r2SCAN+rVV10 shifted to the HSE06 gap gives C12H14N2O6P2Zn (space group P-1) an energy at which direct absorption first reaches 1 per micrometre of 4.18 eV, a computed excess of the optical onset over the energy gap of 0.15 eV, an energy at which direct absorption first reaches 10 per micrometre of 4.25 eV, a direct-transition absorption coefficient α(589 nm) of 0.00 per μm and an ideal solar cell efficiency for a 0.5 μm thick absorber with direct absorption only of 0.0 %.
r2SCAN+U shifted to the HSE06 gap predicts that Ba₂CoO₄ (space group No. 62) has an energy at which direct absorption first reaches 1 per micrometre of 3.23 eV, a computed excess of the optical onset over the energy gap of 0.04 eV, an energy at which direct absorption first reaches 10 per micrometre of 3.40 eV, a direct-transition absorption coefficient α(589 nm) of 0.00 per μm and an ideal solar cell efficiency for a 0.5 μm thick absorber with direct absorption only of 2.6 %.
r2SCAN+rVV10 shifted to the HSE06 gap predicts that C₁₁H₁₃BrO₃ (space group No. 5) has an energy at which direct absorption first reaches 1 per micrometre of 5.07 eV, a computed excess of the optical onset over the energy gap of 0.01 eV, an energy at which direct absorption first reaches 10 per micrometre of 5.16 eV, a direct-transition absorption coefficient α(589 nm) of 0.00 per μm and an ideal solar cell efficiency for a 0.5 μm thick absorber with direct absorption only of 0.0 %.
r2SCAN shifted to the HSE06 gap predicts that LiGaGeO₄ (space group No. 148) has an energy at which direct absorption first reaches 1 per micrometre of 5.00 eV, a computed excess of the optical onset over the energy gap of 0.25 eV, an energy at which direct absorption first reaches 10 per micrometre of 5.96 eV, a direct-transition absorption coefficient α(589 nm) of 0.00 per μm and an ideal solar cell efficiency for a 0.5 μm thick absorber with direct absorption only of 0.0 %.
r2SCAN+rVV10 shifted to the HSE06 gap predicts that C₁₄H₁₄BrNO₂ (space group No. 9) has an energy at which direct absorption first reaches 1 per micrometre of 5.57 eV, a computed excess of the optical onset over the energy gap of 0.06 eV, an energy at which direct absorption first reaches 10 per micrometre of 5.78 eV, a direct-transition absorption coefficient α(589 nm) of 0.00 per μm and an ideal solar cell efficiency for a 0.5 μm thick absorber with direct absorption only of 0.0 %.
r2SCAN+rVV10 shifted to the HSE06 gap gives C₁₃H₁₆FNO (space group No. 4) an energy at which direct absorption first reaches 1 per micrometre of 4.78 eV, a computed excess of the optical onset over the energy gap of 0.00 eV, an energy at which direct absorption first reaches 10 per micrometre of 4.87 eV, a direct-transition absorption coefficient α(589 nm) of 0.00 per μm and an ideal solar cell efficiency for a 0.5 μm thick absorber with direct absorption only of 0.0 %.
r2SCAN shifted to the HSE06 gap gives Ti₂GeO₆ (space group No. 136) an energy at which direct absorption first reaches 1 per micrometre of 3.91 eV, a computed excess of the optical onset over the energy gap of 0.93 eV, an energy at which direct absorption first reaches 10 per micrometre of 4.42 eV, a direct-transition absorption coefficient α(589 nm) of 0.00 per μm and an ideal solar cell efficiency for a 0.5 μm thick absorber with direct absorption only of 0.4 %.
r2SCAN+rVV10 shifted to the HSE06 gap gives C12H34B12N4 (space group P-1) an energy at which direct absorption first reaches 1 per micrometre of 5.84 eV, a computed excess of the optical onset over the energy gap of 0.04 eV, an energy at which direct absorption first reaches 10 per micrometre of 5.87 eV, a direct-transition absorption coefficient α(589 nm) of 0.00 per μm and an ideal solar cell efficiency for a 0.5 μm thick absorber with direct absorption only of 0.0 %.
r2SCAN+rVV10 shifted to the HSE06 gap gives C10H12N2O11S2U (space group P-1) an energy at which direct absorption first reaches 1 per micrometre of 4.15 eV, a computed excess of the optical onset over the energy gap of 0.03 eV, an energy at which direct absorption first reaches 10 per micrometre of 4.40 eV, a direct-transition absorption coefficient α(589 nm) of 0.00 per μm and an ideal solar cell efficiency for a 0.5 μm thick absorber with direct absorption only of 0.0 %.
r2SCAN shifted to the HSE06 gap + spin-orbit coupling predicts that BiZnF₅ (space group No. 14) has an energy at which direct absorption first reaches 1 per micrometre of 5.84 eV, a computed excess of the optical onset over the energy gap of 0.33 eV, an energy at which direct absorption first reaches 10 per micrometre of 6.00 eV, a direct-transition absorption coefficient α(589 nm) of 0.00 per μm and an ideal solar cell efficiency for a 0.5 μm thick absorber with direct absorption only of 0.0 %.
r2SCAN+rVV10 shifted to the HSE06 gap predicts that SiCl₂ (space group No. 15) has an energy at which direct absorption first reaches 1 per micrometre of 4.93 eV, a computed excess of the optical onset over the energy gap of 1.35 eV, an energy at which direct absorption first reaches 10 per micrometre of 5.32 eV, a direct-transition absorption coefficient α(589 nm) of 0.00 per μm and an ideal solar cell efficiency for a 0.5 μm thick absorber with direct absorption only of 0.1 %.
r2SCAN shifted to the HSE06 gap predicts that Ba₆Mg₇F₂₆ (space group No. 71) has an energy at which direct absorption first reaches 1 per micrometre of 9.51 eV, a computed excess of the optical onset over the energy gap of 0.19 eV, an energy at which direct absorption first reaches 10 per micrometre of 10.32 eV, a direct-transition absorption coefficient α(589 nm) of 0.00 per μm and an ideal solar cell efficiency for a 0.5 μm thick absorber with direct absorption only of 0.0 %.
r2SCAN+U+rVV10 shifted to the HSE06 gap predicts that VF₄ (space group No. 65) has an energy at which direct absorption first reaches 1 per micrometre of 6.13 eV, a computed excess of the optical onset over the energy gap of 2.18 eV, an energy at which direct absorption first reaches 10 per micrometre of 6.27 eV, a direct-transition absorption coefficient α(589 nm) of 0.00 per μm and an ideal solar cell efficiency for a 0.5 μm thick absorber with direct absorption only of 0.0 %.
r2SCAN+rVV10 shifted to the HSE06 gap gives Gd(C2O4)Cl·3H2O (space group P21/c) an energy at which direct absorption first reaches 1 per micrometre of 5.20 eV, a computed excess of the optical onset over the energy gap of 0.15 eV, an energy at which direct absorption first reaches 10 per micrometre of 5.96 eV, a direct-transition absorption coefficient α(589 nm) of 0.00 per μm and an ideal solar cell efficiency for a 0.5 μm thick absorber with direct absorption only of 0.0 %.
r2SCAN shifted to the HSE06 gap gives Ba₃Sr₂Ca₄Mg₃Si₆O₂₄ (space group No. 143) an energy at which direct absorption first reaches 1 per micrometre of 7.03 eV, a computed excess of the optical onset over the energy gap of 0.23 eV, an energy at which direct absorption first reaches 10 per micrometre of 7.62 eV, a direct-transition absorption coefficient α(589 nm) of 0.00 per μm and an ideal solar cell efficiency for a 0.5 μm thick absorber with direct absorption only of 0.0 %.
r2SCAN+rVV10 shifted to the HSE06 gap predicts that BeIBr (space group Ima2) has an energy at which direct absorption first reaches 1 per micrometre of 5.71 eV, a computed excess of the optical onset over the energy gap of 0.21 eV, an energy at which direct absorption first reaches 10 per micrometre of 6.11 eV, a direct-transition absorption coefficient α(589 nm) of 0.00 per μm and an ideal solar cell efficiency for a 0.5 μm thick absorber with direct absorption only of 0.0 %.